| Crystal | System | Functional | Remark | Result |
|---|---|---|---|---|
| gaseous InH(NMe2)2 | name: bis(dimethylamido)hydridoindium | PBE0-D3(BJ)//ωB97X-D3(BJ) | not checked against measurements | vertical ionization energy 7.14 eV; adiabatic ionization energy 6.98 eV; adiabatic electron affinity 0.61 eV; anion vertical detachment energy 1.56 eV |
| gaseous As(vinyl)3 | name: trivinylarsine | ωB97M-V//ωB97X-D3(BJ) | not checked against measurements | vertical ionization energy 8.61 eV; adiabatic ionization energy 7.86 eV |